initially bare Ag(111), after adsorbing 4.6 H per nm², 0.86 nm² cell
functional: r²SCAN+rVV10
remark: from a provisional projection
mean ICOHP in the starting surface of the silver–silver back bonds that remain intact, surface Ag subsequently bonded to 1 added H: -0.62 eV
mean ICOHP of remaining silver–silver back bonds after the modification at surface Ag attached to 1 added H: -0.59 eV